At the r²SCAN level, Hf2TaPt9 (P4/mmm) shows an imaginary part of the interband dielectric function at 0.5 eV of 21, an imaginary part of the interband dielectric function at 0.75 eV of 10, an imaginary part of the interband dielectric function at 1 eV of 8.6, an imaginary part of the interband dielectric function at 1.25 eV of 15, an imaginary part of the interband dielectric function at 1.5 eV of 26 and an imaginary part of the interband dielectric function at 2 eV of 29.
According to r²SCAN, Ru2Pt intermetallic (I4/mmm) has an imaginary part of the interband dielectric function at 0.5 eV of 105, an imaginary part of the interband dielectric function at 0.75 eV of 97, an imaginary part of the interband dielectric function at 1 eV of 112, an imaginary part of the interband dielectric function at 1.25 eV of 79, an imaginary part of the interband dielectric function at 1.5 eV of 66 and an imaginary part of the interband dielectric function at 2 eV of 44.
According to r²SCAN, Y2NiGa8 (P4/mmm) has an imaginary part of the interband dielectric function at 3 eV of 16 and an imaginary part of the interband dielectric function at 5 eV of 6.6.
At the r²SCAN level, the hafnium zirconium nickel phosphide HfZrNiP (P21/m) shows an imaginary part of the interband dielectric function at 0.5 eV of 59, an imaginary part of the interband dielectric function at 0.75 eV of 49, an imaginary part of the interband dielectric function at 1 eV of 33, an imaginary part of the interband dielectric function at 1.25 eV of 23, an imaginary part of the interband dielectric function at 1.5 eV of 16 and an imaginary part of the interband dielectric function at 2 eV of 14.
At the r²SCAN level, Ti2NiPdCu2In2 (P-4m2) shows an imaginary part of the interband dielectric function at 0.5 eV of 27, an imaginary part of the interband dielectric function at 0.75 eV of 33, an imaginary part of the interband dielectric function at 1 eV of 41, an imaginary part of the interband dielectric function at 1.25 eV of 31, an imaginary part of the interband dielectric function at 1.5 eV of 19 and an imaginary part of the interband dielectric function at 2 eV of 13.
According to r²SCAN, Pd2CuZn5 intermetallic (I4/mmm) has an imaginary part of the interband dielectric function at 3 eV of 5.9 and an imaginary part of the interband dielectric function at 5 eV of 6.3.
According to r²SCAN, FePd6In intermetallic (P4/mmm) has an imaginary part of the interband dielectric function at 3 eV of 11 and an imaginary part of the interband dielectric function at 5 eV of 5.2.
According to r²SCAN+rVV10, SnGe4Te5 (Immm) has an imaginary part of the interband dielectric function at 0.5 eV of 29, an imaginary part of the interband dielectric function at 0.75 eV of 61, an imaginary part of the interband dielectric function at 1 eV of 73, an imaginary part of the interband dielectric function at 1.25 eV of 95, an imaginary part of the interband dielectric function at 1.5 eV of 139 and an imaginary part of the interband dielectric function at 2 eV of 37.
According to r²SCAN, TiRhZnIn intermetallic (F-43m) has an imaginary part of the interband dielectric function at 3 eV of 18 and an imaginary part of the interband dielectric function at 5 eV of 9.5.
According to r²SCAN, the hafnium zirconium phosphide HfZr2P2 (P4/mbm) has an imaginary part of the interband dielectric function at 3 eV of 14 and an imaginary part of the interband dielectric function at 5 eV of 10.
According to r²SCAN+rVV10, La6Sb2TeS3 (C2/m) has an imaginary part of the interband dielectric function at 3 eV of 6.6 and an imaginary part of the interband dielectric function at 5 eV of 7.0.
At the r²SCAN level, BaRhPF (P4/nmm) shows an imaginary part of the interband dielectric function at 3 eV of 6.6 and an imaginary part of the interband dielectric function at 5 eV of 2.9.
According to r²SCAN+rVV10, CoPtS4 (C2/m) has an imaginary part of the interband dielectric function at 3 eV of 16 and an imaginary part of the interband dielectric function at 5 eV of 6.3.
According to r²SCAN, BaMg9Zn3 (C2/m) has an imaginary part of the interband dielectric function at 3 eV of 6.4 and an imaginary part of the interband dielectric function at 5 eV of 1.6.
At the r²SCAN+rVV10 level, the barium titanium selenide BaTiSe3 (Cmc21) shows an imaginary part of the interband dielectric function at 3 eV of 7.9 and an imaginary part of the interband dielectric function at 5 eV of 6.7.
According to r²SCAN, VFeIrPt (Pmmm) has an imaginary part of the interband dielectric function at 3 eV of 27 and an imaginary part of the interband dielectric function at 5 eV of 8.5.